Calculated properties

* Cs2InAlF6 in Fm-3m: r2SCAN meta-GGA mass per unit volume 4.74 g cm⁻³, energy relative to competing phases 35 meV per atom, E_coh 4.42 eV/atom
* cubic Cs2LiLuI6 in Fm-3m, no. 225: r2SCAN meta-GGA K0 16 GPa
* TmPt2Si2 in I4/mmm: r2SCAN meta-GGA mass per unit volume 12.17 g cm⁻³, energy relative to competing phases 66 meV per atom, D(EF) 0.52 per eV per atom
* K2NiF6 in Fm-3m: r²SCAN+rVV10 min. optical phonon freq. (Γ point) 98 cm-1, highest phonon frequency at Γ with the non-analytical term correction 691 cm-1